Task: estimate the the study of adsorption in HSE06+D4 (starting from r2SCAN+rVV10's structures) result for the (001) surface plane of silver magnesium indium telluride AgMg₂InTe₄ (space group I4̄2m, No. 121) (slab: large) (remark: at this coverage).
Answer: adsorption energy ΔE_H calculated with HSE06+D4 1.33 eV

Task: estimate the the study of adsorption in HSE06+D4 (starting from r2SCAN's structures) result for the (010) surface of Ti2B3 (space group Cmcm).
Answer: adsorption energy ΔE_H calculated with HSE06+D4 -0.94 eV, CO adsorption energy (HSE06+D4) -4.30 eV and HSE06+D4 adsorption energy difference ΔE_H* − ΔE_CO* 3.35 eV

Q: What does the study of adsorption in HSE06+D4 (starting from r2SCAN's structures) give for the (210) surface of MgIn2GeN4 (space group Pmn21) (slab: large)?
A: The adsorption energy ΔE_H calculated with HSE06+D4 is -1.66 eV.

Task: estimate the the study of adsorption in HSE06+D4 (starting from r2SCAN's structures) result for the (100) surface plane of calcium thorium arsenide CaTh₃As₄ (space group Pm3̄m, No. 221).
Answer: adsorption energy ΔE_H calculated with HSE06+D4 0.17 eV, adsorption energy ΔE_N calculated with HSE06+D4 -0.33 eV and hydrogen adsorption energy minus nitrogen adsorption energy using HSE06 with the D4 dispersion correction 0.50 eV

Task: estimate the the study of adsorption in HSE06+D4 (starting from r2SCAN's structures) result for the (001) surface plane of molybdenum boride Mo₅B₃ (space group I4/mcm, No. 140).
Answer: adsorption energy ΔE_H calculated with HSE06+D4 -0.78 eV

Q: What does the study of adsorption in HSE06+D4 (starting from r2SCAN's structures) give for the (110) surface plane of mercury beryllium sulfide HgBeS₂ (space group I4̄2d, No. 122)?
A: The adsorption energy ΔE_H calculated with HSE06+D4 is 0.97 eV.

Q: What does the study of adsorption in HSE06+D4 (starting from r2SCAN's structures) give for cubic zirconium carbide(100) surface?
A: The adsorption energy ΔE_H calculated with HSE06+D4 is -0.80 eV, the adsorption energy ΔE_Cl calculated with HSE06+D4 is -0.56 eV and the hydrogen adsorption energy minus chlorine adsorption energy using HSE06 with the D4 dispersion correction is -0.24 eV.

Q: What does the study of adsorption in HSE06+D4 (starting from r2SCAN's structures) give for intermetallic LaRh₃(0001) surface (space group P6₃/mmc, No. 194)?
A: The adsorption energy ΔE_H calculated with HSE06+D4 is -0.97 eV.